First-principles data

| compound | symmetry | system | method | remark | result |
|---|---|---|---|---|---|
| trigonal PdWS$_{3}$Se | P3m1 | at 3 GPa | LDA | - | average DOS within approximately ±0.2 eV of the Fermi level 0.324 states/eV per atom |
| In$_{2}$TeSe | - | sheet, in-plane ε$_{xx}$ = ε$_{yy}$ = +1.5% | PBEsol | doubtful | VBM depth below vacuum 5.8 eV |